At the HSE06 level, rhombohedral Bi1 Sn2 Zn1(11-20) in R3m (8.7 Å film) (remark: doubtful) shows a DOS within ~0.2 eV of E_F of 0.371 states/eV per atom.

According to BLYP, the (11-20) surface of PdAg in P-6m2 (8.4 Å film) (remark: doubtful) has a DOS within ~0.2 eV of E_F of 0.750 states/eV per atom.

At the r2SCAN+SOC level, monoclinic Mo8 Nb2 W1(001) in C2/m (13.6 Å film) shows a DOS within ~0.2 eV of E_F of 0.753 states/eV per atom.

According to r2SCAN+rVV10, CrTiZrN3 in I4mm has a DOS within ~0.2 eV of E_F of 0.364 states/eV per atom, an electron spin polarization in an energy window around E_F of 5.21 % and a maximum atom-resolved spin moment of 2.595 Bohr magnetons.

At the r2SCAN+rVV10+SOC level, cubic C1 Hf2 Rh6 in Fm-3m shows a DOS within ~0.2 eV of E_F of 0.648 states/eV per atom.

At the optB88-vdW level, tetragonal Ni2 Pt1 Rh1(100) in I-4m2 (3.6 Å film) shows a DOS within ~0.2 eV of E_F of 1.834 states/eV per atom and a maximum atom-resolved spin moment of 0.816 Bohr magnetons.

According to r²SCAN, tetragonal Pd1 Ru1 Ti4(110) in P4/mmm (4.3 Å film) has a DOS within ~0.2 eV of E_F of 1.120 states/eV per atom.

At the MS1 level, tetragonal Ca1 Co2 Sn2(100) in I4/mmm (8.3 Å film) shows a DOS within ~0.2 eV of E_F of 0.567 states/eV per atom, an electron spin polarization in an energy window around E_F of -29.15 % and a maximum atom-resolved spin moment of 1.847 Bohr magnetons.

At the HSE06 level, tetragonal Ge2 Ir2 Sr1(100) in I4/mmm (4.2 Å film) (remark: doubtful) shows a DOS within ~0.2 eV of E_F of 0.407 states/eV per atom.

According to r²SCAN, tetragonal Fe2 Ni2 Pd1(100) in P4/mbm (13.5 Å film) has a DOS within ~0.2 eV of E_F of 0.609 states/eV per atom, an electron spin polarization in an energy window around E_F of -58.47 % and a maximum atom-resolved spin moment of 3.216 Bohr magnetons.

According to HSE06, Ti2InN MAX phase(10-10) (5.3 Å film) has a DOS within ~0.2 eV of E_F of 0.565 states/eV per atom.

According to r2SCAN+D3(BJ), tetragonal Ca1 Cu1 Mg1(100) in P4/nmm (8.5 Å film) has a DOS within ~0.2 eV of E_F of 0.521 states/eV per atom.